Crystal & Symmetry & Method & Remark & Energy of mixing from CaRh2GeP and CaPd2GeP in the I4mm structure [meV/atom] \\
\hline
CaGePPdRh & No. 5 & rev-vdW-DF2 & doubtful: it includes the strain energy of another functional's geometry & 38.68 \\